Simulation summary

PBEsol on HSE06 geometries run on Si (elemental silicon), B_{Si}-Au_{Si} pair, charge +1, spin 1/2, about C3v symmetry, nucleus: Si with 4 Si at 2.35 to 2.36 Å, 5.74 Å from the atom with the most spin, mean of 3 alike (remark: sensitive to the k-mesh; the isotropic part lacks core polarization) finished: isotropic HFCC of ²⁹Si = -5.25 MHz, anisotropic part b of the silicon-29 hyperfine interaction (where A∥ = a + 2b) = -1.56 MHz
r2SCAN on HSE06 geometries run on 4H-carborundum, H_{i}-Si_{C} pair, 4H polytype, charge 0, spin 1/2, on the hexagonal site of C, about Cs symmetry, nucleus: Si with 3 C at 1.87 Å and 1 Si at 2.15 Å, 2.5 Å from the atom with the most spin, mean of 2 alike (remark: this charge is never the stable one; the isotropic part lacks core polarization) finished: isotropic HFCC of ²⁹Si = -30.5 MHz, anisotropic part b of the silicon-29 hyperfine interaction (where A∥ = a + 2b) = -2.90 MHz